First-principles data

compound & space group & theory & volume per atom [Å^3/atom] \\
\hline
Hf$_{4}$Os$_{2}$Ir$_{5}$Si$_{6}$ & I4/mmm & r²SCAN & 15.2 \\